Crystal & Symmetry & Case & Method & Electron affinity [eV] \\
\hline
(100) Cd4HgTe5 surface & Imm2 & 4.7-Å-thick slab & PBE & 3.6 \\